r²SCAN run on Zn₃ZrTi₂N₆ (P31m) finished: formation energy per atom = -1.05 eV/atom